According to r2SCAN+rVV10, ZrCl4 adsorbed at the bare (100) facet of MgO (non-dissociative adsorption, θ = 0.71 nm⁻²) (remark: a bond of the surface opens) has a shortest bond length between an Cl atom of the adsorbate and an Mg atom of the surface of 2.73 Å, a shortest bond length between an Zr atom of the adsorbate and an O atom of the surface of 1.92 Å and a largest change in Zr–Cl bond distance upon adsorption of 0.123 Å.